First-principles data

| formula | symmetry | method | remark | bulk modulus [GPa] |
|---|---|---|---|---|
| SbAlO2S | P4mm | LDA | doubtful: the cell is unstable against strain in DFT | 120 |
| BaAgO4 | P-1 | LC-ωPBE | - | 56 |